According to DFT (r2SCAN), BaLi2AlS4 (space group I222) (remark: doubtful) has an electron-phonon mass enhancement parameter λ of 1.154 and a mean free path le of conduction electrons at 300 K of 1.406 nm.
According to DFT (r2SCAN), RhTa (space group Pnma) has an electron-phonon mass enhancement parameter λ of 0.319 and a mean free path le of conduction electrons at 300 K of 5.923 nm.
According to DFT (r2SCAN), TaNbCN (space group Pmn21) has an electron-phonon mass enhancement parameter λ of 0.520 and a mean free path le of conduction electrons at 300 K of 5.476 nm.
According to DFT (r2SCAN), Y2GaGe (space group Amm2) has an electron-phonon mass enhancement parameter λ of 0.339 and a mean free path le of conduction electrons at 300 K of 5.331 nm.
According to DFT-PBEsol, Heusler AlRu2Ti has an electron-phonon mass enhancement parameter λ of 0.495 and a mean free path le of conduction electrons at 300 K of 4.107 nm.
According to DFT (r2SCAN), Y2CoSn3 (space group Cm) has an electron-phonon mass enhancement parameter λ of 0.491 and a mean free path le of conduction electrons at 300 K of 3.364 nm.
According to DFT (r2SCAN), PtW (space group P-1) has an electron-phonon mass enhancement parameter λ of 0.388 and a mean free path le of conduction electrons at 300 K of 7.322 nm.
At the DFT-PBEsol level, Mo3V (space group Fm-3m) (remark: doubtful: two programs disagree under PBEsol) shows an electron-phonon mass enhancement parameter λ of 0.273.
According to DFT-PBEsol, C3TiW2 (space group Cm) has an electron-phonon mass enhancement parameter λ of 0.585 and a mean free path le of conduction electrons at 300 K of 3.202 nm.
According to DFT (r2SCAN), Ba4Au (space group Pm-3m) (remark: doubtful) has an electron-phonon mass enhancement parameter λ of 0.131 and a mean free path le of conduction electrons at 300 K of 12.08 nm.
According to DFT (r2SCAN), CuLa2Si3 (space group P-6m2) (remark: doubtful) has an electron-phonon mass enhancement parameter λ of 0.476.
According to DFT (r2SCAN), ScZr (space group Pbcm) (2/2 superlattice) has an electron-phonon mass enhancement parameter λ of 0.527 and a mean free path le of conduction electrons at 300 K of 1.909 nm.
According to DFT-PBEsol, fluorite-type CoSi2 (space group Fm-3m) (+3% equibiaxial strain in (110), other strain components zero) has an electron-phonon mass enhancement parameter λ of 0.439 and a mean free path le of conduction electrons at 300 K of 8.688 nm.
At the DFT-PBEsol level, BaO3Ta (space group Pm-3m) shows an electron-phonon mass enhancement parameter λ of 0.216 and a mean free path le of conduction electrons at 300 K of 17.19 nm.
At the DFT (r2SCAN) level, AlNb (space group Cmcm) shows an electron-phonon mass enhancement parameter λ of 0.247 and a mean free path le of conduction electrons at 300 K of 11.42 nm.
At the DFT (r2SCAN) level, MoTaV2W2 (space group Amm2) (with the lattice vectors of TaNb2W2Mo) shows an electron-phonon mass enhancement parameter λ of 0.688 and a mean free path le of conduction electrons at 300 K of 4.590 nm.